First-principles data

formula, system, method, remark, lowest formation energy plus long-range migration barrier (charge +2) [eV]
an O vacancy in amorphous InGaZnO4 of low density (5.53 g/cm³), "168-atom sample no. 6, Fermi level at the conduction band minimum, against ½O2", HISS, a learned potential made the glass; not checked against measurements, 4.98